{"compound": "Ag8OF6", "space_group": "R-3", "method": "r²SCAN", "colour CIELAB (L*)": 50, "colour CIELAB (a*)": 2, "colour CIELAB (b*)": 5, "colour CIELAB (C*)": 5}
{"compound": "Zr2MnRu", "space_group": "P4/mmm", "method": "r²SCAN", "colour CIELAB (L*)": 79, "colour CIELAB (a*)": 3, "colour CIELAB (b*)": 5, "colour CIELAB (C*)": 6}
{"compound": "La2Pd3AgSi4", "space_group": "P-4m2", "method": "r²SCAN", "colour CIELAB (L*)": 74, "colour CIELAB (a*)": 3, "colour CIELAB (b*)": 3, "colour CIELAB (C*)": 4}
{"compound": "Y3Te2Se", "space_group": "C2/m", "method": "r2SCAN+rVV10", "colour CIELAB (L*)": 66, "colour CIELAB (a*)": 9, "colour CIELAB (b*)": 33, "colour CIELAB (C*)": 35}
{"compound": "YNi2Al3", "space_group": "P6/mmm", "method": "r²SCAN", "colour CIELAB (L*)": 76, "colour CIELAB (a*)": -5, "colour CIELAB (b*)": 8, "colour CIELAB (C*)": 10}
{"compound": "Y4MgAl12", "space_group": "Im-3m", "method": "r²SCAN", "colour CIELAB (L*)": 85, "colour CIELAB (a*)": -1, "colour CIELAB (b*)": -2, "colour CIELAB (C*)": 2}
{"compound": "Mg8Pt2Au", "space_group": "C2/m", "method": "r²SCAN", "colour CIELAB (L*)": 89, "colour CIELAB (a*)": -1, "colour CIELAB (b*)": 2, "colour CIELAB (C*)": 3}
{"compound": "NiPtCuAl", "space_group": "F-43m", "method": "r²SCAN", "colour CIELAB (L*)": 79, "colour CIELAB (a*)": -3, "colour CIELAB (b*)": 2, "colour CIELAB (C*)": 4}
{"compound": "RhGe2", "space_group": "I4/mcm", "method": "r²SCAN", "colour CIELAB (L*)": 77, "colour CIELAB (a*)": 2, "colour CIELAB (b*)": 4, "colour CIELAB (C*)": 5}
{"compound": "ScZrGe2", "space_group": "P2/c", "method": "r²SCAN", "colour CIELAB (L*)": 75, "colour CIELAB (a*)": 2, "colour CIELAB (b*)": 1, "colour CIELAB (C*)": 2}
{"compound": "C1b MnCoSb", "method": "r²SCAN", "colour CIELAB (L*)": 75, "colour CIELAB (a*)": -4, "colour CIELAB (b*)": 2, "colour CIELAB (C*)": 5}
{"compound": "HfNi5Sb", "space_group": "P4/mmm", "method": "r²SCAN", "colour CIELAB (L*)": 84, "colour CIELAB (a*)": 0.00, "colour CIELAB (b*)": 5, "colour CIELAB (C*)": 5}
{"compound": "MnCoAl2", "space_group": "I4/mmm", "method": "r²SCAN", "colour CIELAB (L*)": 78, "colour CIELAB (a*)": 3, "colour CIELAB (b*)": 2, "colour CIELAB (C*)": 3}
{"compound": "Sr3Pd4Zn2", "space_group": "C2/m", "method": "r²SCAN", "colour CIELAB (L*)": 77, "colour CIELAB (a*)": 0.00, "colour CIELAB (b*)": 6, "colour CIELAB (C*)": 6}
{"compound": "Ti3Ta2Nb2", "space_group": "C2/m", "method": "r²SCAN", "colour CIELAB (L*)": 74, "colour CIELAB (a*)": 5, "colour CIELAB (b*)": -1, "colour CIELAB (C*)": 5}
{"compound": "MgPtAuIn", "space_group": "P4mm", "method": "r²SCAN", "colour CIELAB (L*)": 88, "colour CIELAB (a*)": -3, "colour CIELAB (b*)": 8, "colour CIELAB (C*)": 8}
{"compound": "Mg6PdSn", "space_group": "P4/mmm", "method": "r²SCAN", "colour CIELAB (L*)": 88, "colour CIELAB (a*)": 3, "colour CIELAB (b*)": -1, "colour CIELAB (C*)": 3}
{"compound": "Ir4Au2B3", "space_group": "Amm2", "method": "r²SCAN", "colour CIELAB (L*)": 76, "colour CIELAB (a*)": -2, "colour CIELAB (b*)": 1, "colour CIELAB (C*)": 2}
{"compound": "LaSiAs3", "space_group": "Pbca", "method": "r²SCAN", "colour CIELAB (L*)": 60, "colour CIELAB (a*)": -1, "colour CIELAB (b*)": -9, "colour CIELAB (C*)": 9}
{"compound": "Ba3Ag4Al2", "space_group": "C2/m", "method": "r²SCAN", "colour CIELAB (L*)": 78, "colour CIELAB (a*)": 0.00, "colour CIELAB (b*)": 6, "colour CIELAB (C*)": 6}
{"compound": "TiNb6Au", "space_group": "Amm2", "method": "r²SCAN", "colour CIELAB (L*)": 83, "colour CIELAB (a*)": 0.00, "colour CIELAB (b*)": 7, "colour CIELAB (C*)": 7}
{"compound": "Nb14RhPt", "space_group": "Cmmm", "method": "r²SCAN", "colour CIELAB (L*)": 84, "colour CIELAB (a*)": -1, "colour CIELAB (b*)": 7, "colour CIELAB (C*)": 7}
{"compound": "SrPtGa3", "space_group": "Cmcm", "method": "r²SCAN", "colour CIELAB (L*)": 82, "colour CIELAB (a*)": 0.00, "colour CIELAB (b*)": 8, "colour CIELAB (C*)": 8}
{"compound": "Sn2AsP", "space_group": "R-3m", "method": "r²SCAN", "colour CIELAB (L*)": 88, "colour CIELAB (a*)": -3, "colour CIELAB (b*)": 0.00, "colour CIELAB (C*)": 3}
{"compound": "Ti4GeC3", "space_group": "P63/mmc", "method": "r²SCAN", "colour CIELAB (L*)": 77, "colour CIELAB (a*)": 2, "colour CIELAB (b*)": 5, "colour CIELAB (C*)": 5}
{"compound": "LaRh6GeSi3", "space_group": "P-6m2", "method": "r²SCAN", "colour CIELAB (L*)": 78, "colour CIELAB (a*)": 1, "colour CIELAB (b*)": 4, "colour CIELAB (C*)": 4}
{"compound": "ErZn3", "space_group": "Pnma", "method": "r²SCAN", "colour CIELAB (L*)": 79, "colour CIELAB (a*)": 2, "colour CIELAB (b*)": 0.00, "colour CIELAB (C*)": 2}
{"compound": "BaSr2Au2", "space_group": "P4/mbm", "method": "r²SCAN", "colour CIELAB (L*)": 80, "colour CIELAB (a*)": -2, "colour CIELAB (b*)": 16, "colour CIELAB (C*)": 16}
{"compound": "TiNb5Mn6", "space_group": "Immm", "method": "r²SCAN", "colour CIELAB (L*)": 84, "colour CIELAB (a*)": -1, "colour CIELAB (b*)": 0.00, "colour CIELAB (C*)": 1}
{"compound": "SrPb", "space_group": "Cmcm", "method": "r²SCAN", "colour CIELAB (L*)": 76, "colour CIELAB (a*)": 0.00, "colour CIELAB (b*)": -3, "colour CIELAB (C*)": 3}
{"compound": "Sr5Ir2Ga5", "space_group": "C2/m", "method": "r²SCAN", "colour CIELAB (L*)": 76, "colour CIELAB (a*)": 1, "colour CIELAB (b*)": 3, "colour CIELAB (C*)": 3}
{"compound": "TaNbSi", "space_group": "Fmmm", "method": "r²SCAN", "colour CIELAB (L*)": 78, "colour CIELAB (a*)": 0.00, "colour CIELAB (b*)": 0.00, "colour CIELAB (C*)": 0.00}